Simulation summary

formula  symmetry  case  method  longest W–neighbour distance in the first coordination sphere [Å]  relative volume variation [%]
ordered W0.5Mo0.5O3  Pmm2, orthorhombic  under 10 GPa pressure  GGA-PBE  1.888  -6.259